Simulation summary

Zn11Tb3 in #71 was studied in r²SCAN, where its interband ε2 (3 eV) equals 13 and its interband ε2 (5 eV) equals 8.6. Within r²SCAN, Sc5NiPd2 in Pbam is found to have an absorption of a small sphere in water (400 to 700 nm) of 19 μm²/μm³ and an absorption of a small sphere in water (700 to 1350 nm) of 6.1 μm²/μm³. AlSr3Si3 in #12 was studied in r²SCAN, where its sunlight absorbed by an opaque piece equals 56 %, its daylight through a 10 nm film equals 29 %, its width of hyperbolic range equals 0.00 eV and its mean interband ε2 from 800 to 2500 nm equals 16. Within r²SCAN, In2PtSr8 in #12 is found to have an elastic constant (C11) of 31.7 GPa, an elastic constant (C12) of 14.7 GPa, an elastic constant (C13) of 14.7 GPa, an elastic constant (C22) of 38.9 GPa, an elastic constant (C23) of 14.8 GPa and an elastic constant (C33) of 36.2 GPa.